{"compound": "magnesium hafnium indium nitride MgHf4InN2", "space_group": "P-6m2", "method": "HSE", "remark": "doubtful: it includes the strain energy of another functional's geometry", "E_f [eV/atom]": -1.0}
{"compound": "intermetallic Ta3Ni2", "space_group": "I4/mmm", "method": "OFR2", "remark": "doubtful: it includes the strain energy of another functional's geometry", "E_f [eV/atom]": -0.2}
{"compound": "intermetallic Hf2WGa3", "space_group": "R-3m", "method": "N12", "E_f [eV/atom]": -0.4}
{"compound": "zirconium palladium silicide ZrPdSi", "space_group": "P-62m", "method": "MS1", "remark": "doubtful: it includes the strain energy of another functional's geometry", "E_f [eV/atom]": -1.0}